{"formula": "Nb₅Se₄", "sg": "I4/m", "case": "Zr replacing Nb (ZrNb) (12-fold site), 1/15 substitution", "xc": "DFT-PBEsol", "density of electronic states g(E) within roughly 0.4 eV on either side of the Fermi level [states/eV per atom]": 0.548}
{"formula": "TaRuAu", "sg": "I4mm", "case": "(110) surface, 11.7 Å film", "xc": "LAK", "computed band gap [eV]": 0.00}
{"formula": "ZnC₄H₄O₄", "sg": "C2", "case": "N replacing C (NC) (3-fold site), 1/16 substitution", "xc": "hybrid DFT (HSE06)", "computed largest gap near EF [eV]": 3.293, "computed HOMO-LUMO energy gap ΔEHL [eV]": 3.293, "net spin magnetic moment per cell [μ_B]": 1, "largest on-site spin moment [μ_B]": 0.340}
{"formula": "Hg3As2Cl2", "sg": "P-1", "case": "Ge substituting for As, 1 in 10", "xc": "r2SCAN+D3(BJ)", "computed largest gap near EF [eV]": 0.470, "computed HOMO-LUMO energy gap ΔEHL [eV]": 0.000}
{"formula": "WMoRuNi", "sg": "Pmmm", "case": "neutral W antisite on the Ni site (WNi), supercell size: 32 atoms, reference: pure elements", "xc": "hybrid DFT (HSE06)", "remark": "doubtful: it includes the strain energy of another functional's geometry", "formation enthalpy [eV]": 1.82}
{"formula": "CdZn₂HgSTe₃", "sg": "Amm2", "xc": "DFT (LDA)", "E_mix (ref. CdHg₃STe₃ and CdZn₃STe₃, both Amm2) [meV/atom]": 10.29}
{"formula": "Cu3Si", "sg": "Pm-3m", "xc": "r2SCAN+rVV10", "remark": "doubtful: it includes the strain energy of another functional's geometry", "enthalpy of formation [eV per atom]": -0.05, "lab value": "Cu3Si (phase not stated): formation enthalpy -13.6 kJ/mol"}
{"formula": "MgGa₂Se₂Te₂", "sg": "C2", "xc": "PET-OMat-S+D3(BJ) (machine-learned potential)", "V/N [Å³ per atom]": 28.1}
{"formula": "InSn₃", "sg": "I4/mmm", "case": "Cd replacing In (CdIn), 1/9 substitution", "xc": "DFT (LDA)", "substitutional energy [eV]": 0.21}
{"formula": "Zr₂ZnIn", "sg": "I4/mmm", "case": "(1 0 0) surface, film thickness 8.7 Å", "xc": "DFT (r2SCAN)", "mean nearest-neighbour distance [angstrom]": 2.952, "film thickness measured between the outermost atomic centers [angstrom]": 6.832, "minimum interatomic distance [angstrom]": 2.936}
{"formula": "GaAlAs₂", "sg": "Imm2", "case": "(1 0 0) surface, film thickness 5.6 Å", "xc": "DFT-PBEsol", "work function [eV]": 4.99}
{"formula": "Mg2Ru2P", "sg": "P4/mbm", "xc": "DFT (LDA)", "density of electronic states g(E) within roughly 0.2 eV on either side of the Fermi level [states/eV per atom]": 0.325}
{"formula": "Zr₂V₃Pt", "sg": "P6₃/mmc", "case": "neutral vanadium antisite on the Zr site, supercell size: 36 atoms", "xc": "BEEF-vdW", "density of electronic states g(E) within roughly 0.4 eV on either side of the Fermi level [states/eV per atom]": 1.093}
{"formula": "Co₂Te₂ClBr", "sg": "Pmm2", "xc": "DFT (LDA)", "V/N [Å³ per atom]": 20.6}
{"formula": "Mg₃MnO₄", "sg": "I4/mmm", "xc": "rigid-ion Morse (force field)", "remark": "not the ground state", "frequency of the lowest Γ-point optical mode (negative values denote imaginary frequencies) [cm-1]": 210.1}
{"formula": "SrMg₂Ag₄", "sg": "I4/mmm", "xc": "MS-B86bl", "density of electronic states g(E) within roughly 0.4 eV on either side of the Fermi level [states/eV per atom]": 0.361}
{"formula": "Hf₂N", "sg": "Pnnm", "case": "neutral missing N atom (VN), supercell of 24 atoms, under nitrogen-rich conditions", "xc": "hybrid DFT (HSE06)", "remark": "doubtful: it includes the strain energy of another functional's geometry", "formation enthalpy [eV]": 3.71}
{"formula": "VZn₇", "sg": "Fm3̄m", "case": "Cr replacing vanadium (Cr_{V}), 1/4 substitution", "xc": "r2SCAN+rVV10", "remark": "doubtful", "density of electronic states g(E) within roughly 0.4 eV on either side of the Fermi level [states/eV per atom]": 0.337, "spin polarization ratio near the Fermi energy [%]": -12.78, "net spin magnetic moment per cell [μ_B]": 2.34, "largest on-site spin moment [μ_B]": 3.121}
{"formula": "Cs₃RbK₂Sb₂", "sg": "P3m1", "case": "Ba replacing K (BaK) (site 1 of 2), 1/8 substitution", "xc": "r2SCAN+D4", "remark": "doubtful: the moment doesn't fit the electron count, so bands are partly filled on this k-mesh", "computed largest gap near EF [eV]": 0.261, "computed HOMO-LUMO energy gap ΔEHL [eV]": 0.000}
{"formula": "Hf₄Ti₄Ni₃Pd", "sg": "Pm", "xc": "r2SCAN+rVV10", "computed band gap [eV]": 0.00}
{"formula": "Sc4CP2", "sg": "Pbam", "case": "(010) surface, 10.3 Å film", "xc": "hybrid DFT (HSE06)", "remark": "doubtful: it includes the strain energy of another functional's geometry", "E_surf [J/m2]": 1.68}
{"formula": "Mg₃La₄Sc", "sg": "P4/mmm", "xc": "DFT (r2SCAN)", "computed band gap [eV]": 0.00}
{"formula": "La₂Cr₂CSi₂", "sg": "I4/mmm", "xc": "vdW-DF-cx", "density of electronic states g(E) within roughly 0.4 eV on either side of the Fermi level [states/eV per atom]": 0.852}
{"formula": "Ti₂Se₃", "sg": "P3̄1c", "xc": "OFR2", "density of electronic states g(E) within roughly 0.4 eV on either side of the Fermi level [states/eV per atom]": 0.691}